Compound, Theory, Remark, 0 K thermochemical limit for the reaction [eV]
GeCl(OH)⁻ formation through loss of neutral OH in DEA to gaseous GeCl(OH)2, r2SCAN-D4//ωB97X-D3(BJ), not checked against measurements, 1.34